clean Ru(0001) surface versus an a-SiO2 surface with 4.1 OH groups per nm², initial uptake of tricarbonyl(1,3-cyclohexadiene)ruthenium after the inhibitor (dimethylamino)trimethylsilane (100 Pa; a layer with a one-molecule gap in each cell wherever it stays), precursor at 10 Pa; transition-state theory on optB88-vdW//r2SCAN+rVV10 (no better than guessing on published processes) (remark: r2SCAN+rVV10 missed its lab check on sticking probabilities; first steps on ideal surfaces, not a film's selectivity; one patch of a glass that a learned potential made; the limits are for a further step that takes 1 s or no time; the slab has a lower form; this approach missed its lab check on selectivity; uptake on Ru(0001) may be too high; uptake on SiO2 is rough); lower limit of log10 of the uptake-rate ratio Ru(0001)/SiO2 at 150 °C 13.9; lower limit of log10 of the uptake-rate ratio Ru(0001)/SiO2 at 250 °C 12.0; upper bound for the uptake rate on Ru(0001) relative to that on SiO2, as log10, at 150 °C 18.4; upper bound for the uptake rate on Ru(0001) relative to that on SiO2, as log10, at 250 °C 18.1